Calculations on the (100) face of ordered Ga0.6Al0.4P0.8As0.2 (Imm2) (film 7.9 angstroms in thickness) with SCAN (remark: doubtful: it includes the strain energy of another functional's geometry) yield a surface energy of 0.92 J m⁻². With DFT-PBEsol, we obtain for the (010) face of YSc3InN5 (Imm2) (film 4.6 angstroms in thickness) an ionization energy of 3.71 eV. With DFT-PBEsol, we obtain for NiAs-type vanadium phosphide a density of electronic states g(E) within roughly 0.2 eV on either side of the Fermi level of 0.600 states/eV per atom. Calculations on neutral Sn on the Ge site (site 1 of 3) in ordered Sn0.5Ge1.5SiN4 (Pm) (42-atom host supercell) with HSE03 yield a calculated largest energy gap near the Fermi level of 3.415 eV and a calculated energy of the lowest unoccupied state relative to the highest occupied state of 3.415 eV. Calculations on the (11-20) face of NaBiSSe (R3m) (film 4.1 angstroms in thickness) with r2SCAN+D4 yield an electron affinity of 2.59 eV. Calculations on the (001) face of α-magnesium hydride (film 12.0 angstroms in thickness) with DFT-PBE yield a surface energy of 0.69 J m⁻². Calculations on the (010) surface of Hg6SeTe5 (Cm) (13.7 Å film) with DFT-PBEsol yield an ionization energy of 4.89 eV. With DFT-PBEsol, we obtain for LiAgCl2 (P4/mmm) a maximum phonon frequency at Γ (simulation cell) of 211.7 1/cm and a mixing enthalpy with respect to Fm-3m LiCl and Fm-3m AgCl of 26.86 meV/atom. With PET-OMAD-S (machine-learned potential), we obtain for the (001) face of ordered Zr0.5Ti0.5O2 (P2_12_12) (film 11.4 angstroms in thickness) a surface energy of 2.41 J m⁻². With PET-MAD-S 1.6 (machine-learned potential), we obtain for the (110) surface of zinc-blende CdS (F-43m) (18.6 Å film) a surface energy of 0.46 J m⁻². Calculations on Al6P2NAs3 (P31m) with DFT-PBE yield a formation energy per atom of -0.57 eV per atom. With SevenNet-0 (machine-learned potential), we obtain for a substitutional Ag impurity in indium (Fm-3m) (substitution level 1/27) an energy of substitution of 0.19 eV.